{"formula": "HfZr2N4", "sg": "Cmcm", "case": "interstitial Ca", "xc": "r2SCAN", "remark": "may include the filling of a band", "single-Ca insertion potential [V]": -1.74}